DFT results

Within HSE06 on r2SCAN geometries, an O atom (bonded to 1 Ga and 3 Zn; 3.98 Å from the defect) at interstitial H (charge -1; as a hydroxyl; nearest metals Zn at 2.2 Å, Zn at 2.4 Å, Zn at 2.4 Å, Zn at 2.4 Å and Zn at 2.7 Å) in amorphous gallium-zinc oxide (1:2 Ga:Zn) (remark: such values missed their lab check; a learned potential made the glass; metals trap two of the electrons, and in HSE06 such forms are almost never as stable as charge +1; includes a lasting rearrangement of the glass) is found to have a ¹⁷O quadrupole coupling constant (C_Q) of -3.26 MHz.
Within r2SCAN + T-matrix, La_Ga in ZnInGaO4 in R3m (ordered structure, neutral charge state) (remark: not checked against measurements; the real, disordered material conducts heat much less well) is found to have a first (lowest) phonon-scattering resonance frequency, from phase shifts, whether sharp or broad of 1.9 THz.
Gd_In in In3AlAs4 in P-43m (atomically ordered alloy) was studied in r2SCAN+rVV10, where its shortest Gd–As bond length, q = 0 equals 2.77 Å and its Δr(Gd) from the lattice site, q = 0 equals 0.03 Å.
a-InGaZnO (In:Ga:Zn = 2:1:2) (defect-free, melt-quenched sample 7) was studied in r2SCAN ΔSCF (remark: such values missed their lab check; a learned potential made the glass), where its avg. O 1s − In 3d BE separation shift (sample minus In2O3 crystal) equals 0.15 eV, its shift of the average ΔBE (O 1s − Ga 2p) from its value in crystalline β-Ga2O3 equals -0.39 eV and its avg. O 1s − Zn 2p BE separation shift (sample minus ZnO crystal) equals -0.40 eV.
A surface Hf atom (bonded to 6 O; 0.9 Å below the adsorbate-free surface's top heavy atom) beside intact adsorbed hexafluorobutadiene on clean m-HfO2(001) (surface coverage 0.95 nm⁻²) was studied in r2SCAN ΔSCF on r2SCAN+rVV10 geometries (remark: its lab check passed, but had no case like this; the surface is metastable, as it has a lower form; at best metastable, as a reacted form is lower; a bond of the surface opens; less sure for a transition metal in a compound), where its Hf 4f7/2 relative binding energy (substrate line set to zero) equals 0.02 eV, its Hf 4f7/2 CLS in the initial-state approximation, relative to the substrate peak equals -0.14 eV and its screening component of the substrate-referenced hafnium 4f7/2 binding-energy shift equals 0.16 eV.
Within optB88-vdW on rev-vdW-DF2 geometries, an ordered monolayer of C6H6O (R-OH → RO* + H*, R = phenyl, H* on a surface anion) on uncoated MgO(100) substrate (grafting density 3.25 molecules/nm², 2 per simulation cell) (remark: this kind of calculation missed its lab check; such changes were mostly too negative; protons moved, so the layer isn't quite the equation's product) is found to have a WF shift vs. uncoated substrate (flat-band vacuum-level step) of 0.59 eV.
Within r2SCAN+rVV10, the reaction Sn-O + H2O → Sn-OH + H-O of one molecule with one Sn-O bond in amorphous-phase SnO2 (TS for attack on Sn at one typical site: 2.05 Å bond, Sn with 6 O neighbors, leaving O with 3 Sn neighbors, angles to the bond 102° and 130°) (remark: a learned potential made the glass; other bonds change too; the attacked bond doesn't fully break) is found to have a wavenumber of the imaginary mode with the remaining glass immobilised of 144 cm^-1, a Sn(attacked)–O(leaving) distance of 2.59 Å, an interatomic distance from the attacked Sn center to the O of the reacting molecule of 2.55 Å, an O–H distance (O from the molecule, H the transferred atom) of 1.39 Å and a distance of the transferred hydrogen atom from the leaving oxygen atom of 1.05 Å.
Within r2SCAN+rVV10//rev-vdW-DF2, SiH4 adsorbed on Si-terminated PtSi(011) (axes b < a < c) precovered with 3.8 CH3 per nm² (slab area 1.58 × 10⁻¹⁴ cm² per cell) (remark: the same calculation in rev-vdW-DF2 missed its lab check on clean surfaces) is found to have a ΔE_ads (negative for stable adsorption) of -0.27 eV and a shift in adsorption energy vs. the clean surface (positive if weaker) of -0.03 eV.